DFT results

## rhombohedral intermetallic MnNi2Zn in R-3m, no. 166
PBEsol+DMFT results
remark: not the ground state
calculated energy band gap: 0.00 eV

## orthorhombic BBaF5 in Pmn2_1, no. 31, +1.5% (001) biaxial strain, out-of-plane dimension fixed
HSE06 results
calculated energy band gap: 9.66 eV

## CaHfPb2O6 in F-43m
mBJ results
calculated energy band gap: 3.73 eV

## rhombohedral ordered InAs0.25Sb0.75 in R3m, no. 160, lattice parameters set to In4PSb3 values
HSE06 results
calculated energy band gap: 0.00 eV

## keatite (silicon dioxide)
PBEsol results
calculated energy band gap: 5.61 eV
lab value: SiO2 (phase not stated): band gap 9.0 eV (indirect)

## trigonal palladium cobalt platinum germanide PdCo2PtGe2 in P3m1, no. 156
HSE06 results
calculated energy band gap: 0.00 eV

## Cu2MnGeS4 in I-42m
HSE03 results
calculated energy band gap: 1.62 eV
lab value: Cu2MnGeS4 (Pmn21): band gap 1.9 eV

## triclinic C2H8ClNOGe in P-1, no. 2, external pressure of 4.5 GPa
rev-vdW-DF2 results
calculated energy band gap: 3.94 eV

## hexagonal scandium zinc silicide Sc3Zn4Si2 in P-62m, no. 189
AM05 results
calculated energy band gap: 0.00 eV

## trigonal intermetallic AgAu2CuIn2 in P3m1, no. 156, lattice parameters set to NiAu2CuIn2 values
LDA results
calculated energy band gap: 0.00 eV

## CuC2N3 in Pnma, at 12 GPa
PBEsol results
calculated energy band gap: 1.69 eV

## monoclinic intermetallic La3Cu2Sn4 in C2/m, no. 12, (100)-plane biaxial strain: -2%
HISS results
calculated energy band gap: 0.00 eV

## PtSSe in P63mc
LDA results
remark: doubtful: the gap is so narrow that the bands may be crossed or inverted
calculated energy band gap: 0.02 eV

## rhombohedral intermetallic V3Ru3Ga2 in R3m, no. 160
HSE06 results
calculated energy band gap: 0.00 eV

## Mg4Pt2GaPb in P-6m2
HSE06 results
calculated energy band gap: 0.00 eV

## KGaGeO4 in I-4, I-4 order with 33% unlike pairs
r2SCAN results
calculated energy band gap: 2.71 eV

## orthorhombic intermetallic CaYZn2Ga4 in Amm2, no. 38, lattice parameters set to CaYAu2Ga4 values
r2SCAN results
calculated energy band gap: 0.00 eV

## monoclinic Ca2N3PSnTi in Pm, no. 6, (001)-plane biaxial strain: +1.2%
BLYP results
calculated energy band gap: 0.18 eV

## KLi2IrH6 in P-3m1
LDA results
calculated energy band gap: 2.34 eV

## TaRh2Al in P4/mmm, -2% uniaxial strain along [110]
HSE06 results
calculated energy band gap: 0.00 eV

## tetragonal ordered Mg0.25Zn0.25Hg0.5Te in I-42m, no. 121, (001)-plane biaxial strain: +3%
HSE06 results
calculated energy band gap: 1.04 eV

## tetragonal intermetallic Y2Pt2In in P4/mbm, no. 127, (001)-plane biaxial strain: +3%
PBEsol+D3(BJ)+SOC results
calculated energy band gap: 0.00 eV

## cubic yttrium pyrosilicate (Y2Si2O7) in Fd-3m, no. 227, ε = +1% along [110], all other strain components zero
HSE06 results
calculated energy band gap: 6.63 eV

## trigonal ordered Ba1.5Ca0.5HfO4 in P-3m1, no. 164
GW (G0W0@HSE06) results
calculated energy band gap: 5.76 eV

## trigonal Mo3NbSe7Te in P3m1, no. 156, (0001)-plane biaxial strain: +2%
HSE06+D3(BJ) results
calculated energy band gap: 0.00 eV

## monoclinic cadmium tantalum nitride Cd2TaN3 in C2/m, no. 12, under uniaxial strain of +0.8% in the [100] direction
M05 results
calculated energy band gap: 2.77 eV

## monoclinic ordered TiTaSe3.5Te0.5 in Pm, no. 6, lattice parameters set to Hf2Ta2Se7Te values
rev-vdW-DF2 results
calculated energy band gap: 0.00 eV

## monoclinic C12H9NOS2 in P2_1/c, no. 14, external pressure of 2 GPa
rVV10 results
remark: doubtful: the cell isn't fully relaxed
calculated energy band gap: 2.26 eV

## tetragonal bismuth oxyselenide (Bi2O2Se) in I4/mmm, no. 139, under uniaxial strain of -0.75% in the [100] direction
r²SCAN0 results
calculated energy band gap: 2.06 eV

## tetragonal lithium hexafluorotitanate (Li2TiF6) in P4_2/mnm, no. 136
HSE06 results
calculated energy band gap: 6.69 eV

## monoclinic Ge2O3Zn in P2_1/m, no. 11, lattice parameters set to Sn2ZnO3 values
HSE06 results
calculated energy band gap: 2.45 eV

## trigonal O6S2Sc6Se in P-31m, no. 162
r²SCAN50 results
calculated energy band gap: 5.62 eV